Simulation summary

formula & case & theory & remark & bond dissociation energy (BDE) at 0 K [eV] \\
\hline
SeOF3 → SeF3 + O (gas phase) & - & CCSD(T)//ωB97X-D3(BJ) & not checked against measurements & 2.70 \\
HfCl3(NH2) → HfCl3 + NH2 (gas phase) & - & r2SCAN-D4//ωB97X-D3(BJ) & not checked against measurements & 4.50 \\
gas-phase dissociation GaMe(SMe) → Ga(SMe) + CH3 & - & PBE0-D3(BJ)//ωB97X-D3(BJ) & not checked against measurements & 1.24 \\
gas-phase dissociation Hf(OiPr)3 → Hf(OiPr)2 + OiPr & - & B2GP-PLYP-D3(BJ)//ωB97X-D3(BJ) & not checked against measurements & 5.00 \\
gas-phase dissociation InMe(OH)2 → InMe(OH) + OH & - & PBE0-D3(BJ)//ωB97X-D3(BJ) & not checked against measurements & 3.58 \\
gas-phase dissociation TiCl(OMe)3 → Ti(OMe)3 + Cl & - & ωB97M-V//ωB97X-D3(BJ) & not checked against measurements & 4.16 \\
the gas-phase dissociation ReS → Re + S & - & r2SCAN-D4//ωB97X-D3(BJ) & not checked against measurements; a ground state's spin is unsure & 4.53 \\
C2F5 → CF3CF + F (gas phase) & parent molecule: pentafluoroethyl radical & r2SCAN-D4//ωB97X-D3(BJ) & not checked against measurements & 5.14 \\
the gas-phase dissociation CH2FCHF → CH2F + CHF & parent molecule: 1,2-difluoroethyl radical & ωB97M-V//ωB97X-D3(BJ) & not checked against measurements & 3.74 \\
the gas-phase dissociation SeMe(NHMe) → SeMe + NHMe & - & B2GP-PLYP-D3(BJ)//ωB97X-D3(BJ) & not checked against measurements & 2.18 \\
homolytic cleavage of the Zr–Cl bond in gaseous ZrCl & - & B2GP-PLYP-D3(BJ)//ωB97X-D3(BJ) & not checked against measurements; a ground state's spin is unsure; an atom's spin-orbit lowering may be too small & 4.62 \\
gas-phase dissociation SiCl3(StBu) → SiCl2(StBu) + Cl & - & B2GP-PLYP-D3(BJ)//ωB97X-D3(BJ) & not checked against measurements & 4.54 \\
the gas-phase dissociation MoO2(OH)2 → MoO(OH)2 + O & - & B2GP-PLYP-D3(BJ)//ωB97X-D3(BJ) & not checked against measurements; a ground state's spin is unsure & 6.82 \\
the gas-phase dissociation P(OH) → P + OH & - & ωB97M-V//ωB97X-D3(BJ) & not checked against measurements & 3.82 \\
gas-phase dissociation SnMe2Br2 → SnMe2Br + Br & - & PBE0-D3(BJ)//ωB97X-D3(BJ) & not checked against measurements & 3.46 \\
HfOF → HfF + O (gas phase) & - & PBE0-D3(BJ)//ωB97X-D3(BJ) & not checked against measurements & 7.29 \\
SiH2FCl → SiH2Cl + F (gas phase) & - & PBE0-D3(BJ)//ωB97X-D3(BJ) & not checked against measurements & 6.32 \\
gas-phase dissociation SiMe2(NC4H8) → SiMe(NC4H8) + CH3 & ligand: pyrrolidino & CCSD(T)//ωB97X-D3(BJ) & not checked against measurements & 1.98 \\
the gas-phase dissociation GeMe3(acac) → GeMe3 + acac & acac: acetylacetonato & ωB97M-V//ωB97X-D3(BJ) & not checked against measurements & 3.36 \\
gas-phase dissociation TaPhF4 → TaF4 + Ph & - & r2SCAN-D4//ωB97X-D3(BJ) & not checked against measurements & 3.37 \\
gas-phase dissociation B(allyl)Cl2 → B(allyl)Cl + Cl & - & ωB97M-V//ωB97X-D3(BJ) & not checked against measurements & 4.54 \\
MoO2Cl → MoO2 + Cl (gas phase) & - & B2GP-PLYP-D3(BJ)//ωB97X-D3(BJ) & not checked against measurements & 4.63 \\
NiOF → NiF + O (gas phase) & - & r2SCAN-D4//ωB97X-D3(BJ) & not checked against measurements; an electronic state is unsure & 4.62 \\
the gas-phase dissociation C2F5CH2OH → CF3CFCH2OH + F & parent molecule: 2,2,3,3,3-pentafluoro-1-propanol & PBE0-D3(BJ)//ωB97X-D3(BJ) & not checked against measurements & 4.86 \\
the gas-phase dissociation BMe(NH2) → B(NH2) + CH3 & - & B2GP-PLYP-D3(BJ)//ωB97X-D3(BJ) & not checked against measurements & 2.97 \\
Co(CO)2(NO)(PH3) → Co(CO)2(NO) + PH3 (gas phase) & - & B2GP-PLYP-D3(BJ)//ωB97X-D3(BJ) & not checked against measurements & 1.47 \\
gas-phase dissociation AlH(NHtBu) → Al(NHtBu) + H & - & r2SCAN-D4//ωB97X-D3(BJ) & not checked against measurements & 2.01 \\
gas-phase dissociation Ti(NCO)(OMe)3 → Ti(OMe)3 + NCO & - & B2GP-PLYP-D3(BJ)//ωB97X-D3(BJ) & not checked against measurements & 4.62 \\
gas-phase dissociation HfCpBr → HfCp + Br & - & ωB97M-V//ωB97X-D3(BJ) & not checked against measurements; a ground state's spin is unsure; spin-contaminated & 4.75 \\
gas-phase dissociation Al(NMe2)3 → Al(NMe2)2 + NMe2 & - & PBE0-D3(BJ)//ωB97X-D3(BJ) & not checked against measurements & 3.74 \\
gas-phase dissociation MnCp(OH) → Mn(OH) + Cp & - & PBE0-D3(BJ)//ωB97X-D3(BJ) & not checked against measurements & 3.18 \\
homolytic cleavage of the Y–H bond in gaseous YH & - & ωB97M-V//ωB97X-D3(BJ) & not checked against measurements; an atom's spin-orbit lowering may be too small & 2.80 \\